First-principles data

Task: estimate the HSE06 on r²SCAN+rVV10 geometries result for La-doped antipolar orthorhombic Pbca ZrO2 with 12.5% La on the cation sites and 3.12% charge-compensating O vacancies on the O sites (clamped to the polar phase's (001) plane at 0% biaxial strain, in its own lowest orientation, one quasi-random Zr28La4O62 cell) (remark: not checked against measurements).
Answer: calculated band gap (counting any defect levels) 5.14 eV

Q: What does hybrid DFT (HSE06) give for an N dangling bond backed by two Ga and one Al, with the N replaced by Se, near the Si3N4/polar Al0.25Ga0.75N interfaces (1.1 Å into the Al0.25Ga0.75N from interface 2, the N face, (000-1), of Al0.25Ga0.75N against Si3N4) (remark: one site in one model; shallow levels aren't counted)?
A: The stable charge across the gap of Al0.25Ga0.75N is 0.00 e.

Q: What does RPBE ΔSCF on r²SCAN+rVV10 geometries give for a surface Co atom (bonded to 9 Co, and to Hf of the adsorbate; 0.2 Å below the adsorbate-free surface's top heavy atom) beside intact adsorbed HfI4 on bare (0001)-oriented cobalt surface (coverage 1.19 per nm²) (remark: its lab check passed, but had no case like this; its calibration, in a metal, may not carry over; about the mean of a spin-split line)?
A: The core-level Co 2p3/2 binding energy (from the Fermi level, calibrated to one measured line) is 778.36 eV.

Task: estimate the r²SCAN on HSE06 geometries result for the (V_B–O_N) defect complex in BN (F-43m) (charge 0, spin 1, about C3v symmetry, nucleus: N with 4 B at 1.56 to 1.58 Å, 2.46 Å from the atom with the most spin, mean of 3 alike) (remark: in a test radical the isotropic part was over 25% off the all-electron value).
Answer: isotropic ¹⁴N hyperfine coupling a 3.23 MHz and axial ¹⁴N hyperfine coupling b (A∥ = a + 2b) 1.14 MHz

Task: estimate the r²SCAN+rVV10 result for the etch step (*Si)Si(OH)3 + HF(g) → *SiH + SiF(OH)3(g) (HF breaking the last Si-Si back bond; once the site has reacted with 2 H2O) on H-Si(110) surface with each top Si atom singly terminated (1.25 nm² cell) (remark: not checked against measurements).
Answer: adsorption energy before reaction (negative if bound) -0.51 eV

Task: estimate the r²SCAN+rVV10 with HSE06 band edges result for Cd_Mo in 2H-MoTe2 (P63/mmc) (remark: not converged with the cell's size; a charge may not be stable).
Answer: transition level above valence band (+2/+1) 0.11 eV and transition level below conduction band (+2/+1) 1.07 eV

Q: What does RPBE//r²SCAN+rVV10 give for the reaction Sc(C2H5)2* + F* → Sc vacancy + ScF(C2H5)2(g) at a top Sc atom (originally bonded to 5 F) on five-coordinate site of ScF3(100) (1.62 nm² cell) (remark: not checked against measurements; includes a rearrangement of the surface; the vacancy's form may be peculiar to r2SCAN+rVV10)?
A: The desorption energy of the etch product is 3.36 eV.

Task: estimate the DFT-LDA result for a bilayer of GaSe-type Ga2SSe (Se-Ga-Ga-S from the bottom) on SnS2 in AbC BaaB stacking (sites lettered from the bottom, anions in capitals, strained to a common lattice) (remark: not checked against measurements).
Answer: calculated band gap 0.56 eV

Q: What does transition-state theory on HSE06-D3(BJ)//r²SCAN+rVV10 give for the reaction O-H* + SnCl4 → O-SnCl3* + HCl (first ligand exchange) on hydroxylated monoclinic HfO2(-111) surface bearing 2.3 terminal OH and 2.3 bridging OH per nm² (1.31 nm² cell) (remark: r2SCAN+rVV10 missed its lab check on barriers; a lower path may exist)?
A: The log10 of the rate constant of crossing the barrier in s⁻¹ (from the adsorbed state, 100 °C) is -1.7, the log10 of the rate constant of crossing the barrier in s⁻¹ (from the adsorbed state, 200 °C) is 1.4, the log10 of the rate constant of crossing the barrier in s⁻¹ (from the adsorbed state, 300 °C) is 3.4 and the log10 of the rate constant of crossing the barrier in s⁻¹ (from the adsorbed state, 400 °C) is 4.8.

Q: What does HISS give for a vacancy of Zr in ZrSiO4 (I41/amd) (net spin 1 μB at charge -1 and 0 μB at charge -2) (remark: one charge is never the lowest (negative U))?
A: The mass-weighted displacement ΔQ between the charge states (-1/-2) is 2.22 amu^½ Å and the largest displacement of an atom between the charge states (-1/-2) is 0.19 Å.

Task: estimate the HISS result for the (Ga_i–P_N) defect complex in GaN (net spin 1 μB at charge +2 and 0 μB at charge +1) (remark: one charge is never the lowest (negative U); such values missed their lab check).
Answer: relaxation energy (charge +2, from the geometry of charge +1) 0.95 eV, Huang Rhys factor (charge +2, from the geometry of charge +1) 41, effective phonon energy (charge +2, along the +2/+1 configuration coordinate) 20 meV, relaxation energy (charge +1, from the geometry of charge +2) 0.94 eV, Huang Rhys factor (charge +1, from the geometry of charge +2) 34 and effective phonon energy (charge +1, along the +2/+1 configuration coordinate) 25 meV

Q: What does DFT (r2SCAN) give for Si on As's site next to interstitial Li in zinc-blende GaAs (F-43m) (charge 0, C3v symmetry, local vibrational mode: the 2nd highest of 4, shared by the defect's Si and Li, 2-fold degenerate)?
A: The share of the mode's kinetic energy (on the defect's Li) is 0.70, the share of the mode's kinetic energy (on the defect's Si) is 0.16, the share of the mode's kinetic energy (on a Ga 2.41 Å from the defect's Si, the higher in share of 2 such) is 0.02 and the share of the mode's kinetic energy (on a Ga 2.41 Å from the defect's Si, the lower in share of 2 such) is 0.02.

Q: What does PBEsol ΔSCF on r²SCAN geometries give for an Al atom (bonded to 3 O at 1.85 to 1.90 Å and 1 Ta at 2.71 Å; 2.4 Å into the amorphous Al2O3 from the electrode's outer plane) in a stack of TaN(001)/amorphous Al2O3/TaN(001) (remark: atoms' shifts narrowly missed their lab check; one small model of the interface; the stack has a lower, rebuilt form; the shift's zero is unsure by a few tenths of an eV; the frozen core made Al's shifts 12% off in test molecules)?
A: The core-level Al 2p binding-energy shift (relative to the mean line 3 to 5.5 Å from the metal in the amorphous Al2O3) is -1.18 eV, the initial-state part of the Al 2p shift (relative to the mean line 3 to 5.5 Å from the metal in the amorphous Al2O3) is -0.49 eV and the final-state (screening) part of the Al 2p shift (relative to the mean line 3 to 5.5 Å from the metal in the amorphous Al2O3) is -0.69 eV.

Q: What does LAK on r²SCAN geometries give for a Ga atom (bonded to 4 O; 3.93 Å from the defect) at interstitial H (charge -1; as a hydroxyl; nearest metals Ga at 2.4 Å, Ga at 2.6 Å, In at 2.6 Å, Ga at 2.7 Å and In at 3.0 Å) in amorphous ternary oxide containing indium and gallium in a mole ratio of 1 to 2 (remark: such values missed their lab check; a learned potential made the glass; metals trap two of the electrons, and in HSE06 such forms are almost never as stable as charge +1)?
A: The quadrupole coupling C_Q of ⁷¹Ga is 19.1 MHz.

Task: estimate the r²SCAN+rVV10//rev-vdW-DF2 result for the reaction Rh(EtCp)(chd)* → Rh(chd)* + (EtCp)* on Rh(111) precovered with 5.7 NH per nm² (1.57 nm² cell, chd: 1,3-cyclohexadiene) (remark: the same calculation in rev-vdW-DF2 missed its lab check on clean surfaces' barriers; DFT didn't follow the whole path; the slab's lower magnetic state isn't used).
Answer: activation barrier from the adsorbed reactant 1.99 eV and energy of the transition state relative to the gas-phase reactant 0.75 eV

Task: estimate the LAK on r²SCAN geometries result for an O atom (bonded to 3 In and 1 Ga; 3.16 Å from the defect) at an O vacancy (charge 0; the missing O was bonded to 2 In and 2 Zn; nearest metals Zn at 1.4 Å, Zn at 1.5 Å, In at 2.4 Å, In at 2.6 Å and Zn at 3.6 Å) in amorphous phase of In-Ga-Zn-O with 3:1:1 cation stoichiometry (remark: such values missed their lab check; a learned potential made the glass).
Answer: quadrupole coupling C_Q of ¹⁷O 3.88 MHz